Simulation summary

K$_{3}$Ir$_{2}$O$_{6}$F$_{3}$ in R-3c, no. 167 | r²SCAN | total magnetic moment per atom: 0.43 Bohr magnetons per atom
titanium tungsten nitride TiWN$_{2}$ in Imm2, no. 44 | r²SCAN | bulk modulus B: 354 GPa
Sr5O4 in P4/nmm | r²SCAN | volumetric mass density: 4.50 g cm⁻³ | E$_{compound}$ − E$_{competing}$ phases: 28 meV per atom | cohesive energy per atom: 4.88 eV/atom | total DOS at the Fermi energy: 0.04 per eV per atom
Ti-V-Cr-Bi compound Ti$_{5}$VCrBi in Pmm2, no. 25, double counting: fixed, bands: pbesol, kelvin: 300 | PBEsol+DMFT at 300 K with a fixed double counting | proportion of states on the magnetic ions at the poorer edge of the DMFT band gap, defined as 0 if the gap is absent or set by a broad band: 0.00 %
Bi2NiS5 in P-1 | r2SCAN+rVV10 | total magnetic moment per atom: 0.00 Bohr magnetons per atom
calcium magnesium silicide CaMg$_{15}$Si$_{8}$ in R3m, no. 160 | r²SCAN | volumetric mass density: 1.99 g cm⁻³ | E$_{compound}$ − E$_{competing}$ phases: 89 meV per atom | cohesive energy per atom: 2.86 eV/atom
ordered Mg$_{0.8}$Hg$_{0.2}$O in P6$_{3}$/mmc, no. 194 | r2SCAN+rVV10 | formation energy: -2.49 eV/atom
Cu$_{4}$(SO$_{4}$)Te in P-1, no. 2 | r2SCAN+rVV10 | mean atomic volume: 12.9 Å^3/atom
Y-Cu compound Y$_{2}$Cu$_{3}$ in Cmce, no. 64 | r²SCAN | total magnetic moment per atom: 0.00 Bohr magnetons per atom
tin technetium oxide SnTcO$_{4}$ in I4$_{1}$md, no. 109 | r²SCAN | maximum altermagnetic spin splitting: 0.66 eV | mean altermagnetic band splitting: 0.137 eV | energy by which the lowest altermagnetic ordering is favored over its best non-AM competitor: 21.3 meV per magnetic atom
Hf-Mn-Al compound Hf$_{2}$Mn$_{3}$Al in R-3m, no. 166, double counting: fixed, kelvin: 600 | r2SCAN+DMFT at 600 K with a fixed double counting | proportion of states on the magnetic ions at the poorer edge of the DMFT band gap, defined as 0 if the gap is absent or set by a broad band: 0.00 %
nickel iron titanium oxide Ni$_{7}$Fe$_{10}$TiO$_{24}$ in C2/m, no. 12 | r²SCAN | total magnetic moment per atom: 0.00 Bohr magnetons per atom